CoNiAl2 in P4/mmm, +1.2% biaxial strain in the (100) plane by LDA → density of states N(E) averaged over approximately E$_{F}$ ± 0.2 eV 0.546 states/eV per atom, average band velocity magnitude at E$_{F}$ 3.965 10⁵ m/s, strain energy 2.131 meV atom⁻¹, average in-plane stress (σ$_{xx}$ + σ$_{yy}$)/2 (tensile > 0) 2.837 GPa